Ce6IrO12 [R-3] by SevenNet-0 (machine-learned potential) -> second-order elastic constant C44 58.44 GPa, polycrystalline Poisson's ratio ν (Hill average) 0.332, longitudinal sound velocity v_l (polycrystalline) 5.365 km s⁻¹, transverse elastic wave velocity in the polycrystal 2.693 km s⁻¹, Θ_D (elastic) 366.5 K